DFT results

Y5Pt2In4 [Pbam] was studied in r2SCAN meta-GGA, where its formation energy per atom equals -0.95 eV per atom.
Within r2SCAN meta-GGA, Cu7SnS8 [F-43m] is found to have a net spin moment of 0.00 μ_B/atom.
RuBeGe [I4mm] was studied in r2SCAN meta-GGA, where its net spin moment equals 0.00 μ_B/atom.
Within DFT (PBEsol), Ho3Fe6Cu2Sn4 [P63mc] is found to have a density ρ of 9.39 g/cm^3, an energy above the lowest-energy combination of other phases of 153 meV atom⁻¹ and a density of states at the Fermi level of 0.79 per eV per atom.